Calculated properties

GeO (space group P2₁/c, No. 14), (100) surface by r2SCAN+rVV10 -> semi-local DFT ionization potential (IP) 5.34 eV, semilocal electron affinity χ = E_vac − EC 3.31 eV